compound	case	functional	remark	result
reconstructed OH-terminated amorphous Al2O3	recoil ejection of OH from the surface, kick along the outward normal to the group OH as a whole, which has 1 O-Al bond to the surface and whose O lies 0.41 Å below the highest atom, 1.11 nm² cell at 0 K	r2SCAN molecular dynamics	not checked against measurements; a learned potential made the glass	estimated outward kinetic energy of the ejected OH after a recoil of 7.591 eV 0.18 eV; estimated outward kinetic energy of the ejected OH after a recoil of 9.019 eV 1.95 eV
originally bare monoclinic HfO2(-111) to which HBr has been added at 0.8 per nm²	recoil ejection of OH from the surface, kick along the outward normal to the group OH as a whole, which has 2 O-Hf bonds to the surface and whose O lies 1.11 Å below the highest atom, 1.31 nm² cell at 0 K	r2SCAN molecular dynamics	not checked against measurements	estimated outward kinetic energy of the ejected OH after a recoil of 7.527 eV 0.26 eV; estimated outward kinetic energy of the ejected OH after a recoil of 9.323 eV 2.29 eV